Computed values

r²SCAN gives Ti4Mn5FeSi2 (space group P2/m) a formation enthalpy of -0.38 eV per atom.
r²SCAN gives W₇Ge₃ (space group #129) a formation enthalpy of 0.09 eV per atom.